Au₄Br₃IS₄ in P1, #1 by optB86b-vdW (remark: doubtful: it includes the strain energy of another functional's geometry) -> energy relative to the composition-weighted average of AuSBr and AuSI in their P1̄ forms -0.024 meV/atom